Computed values

| Crystal | Case | Method | Remark | Activation energy relative to the separately adsorbed reactants [eV] |
|---|---|---|---|---|
| the reaction Ir(acac)2* + H* → Ir(acac)* + Hacac* on Ir(211) | Hacac: acetylacetone (enol), acac: acetylacetonate | optB88-vdW//rev-vdW-DF2 | the same calculation in rev-vdW-DF2 missed its lab check; the saddle is only one stage's, and another may be higher; the barrier may be far too high, as the path may not begin at the reactant's lowest pose; DFT didn't follow the whole path | 1.61 |
| the reaction Rh(cod)(Cp)* + O* → Rh(cyclo[CH2CH2CHCHCH2CHCHCH])(Cp)* + OH* on Rh(211) precovered with 7.9 O per nm² | 1.78 nm² cell, cod: 1,5-cyclooctadiene | rev-vdW-DF2 | this method missed its lab check on clean surfaces' barriers; the surface itself rearranges; the layer rearranges into a higher form than its reference, and a lower one may exist; an adsorbate's ring lies on the surface, and has nearly left its metal; the barrier may be too high, as the path starts above the reactants' lowest state | 1.07 |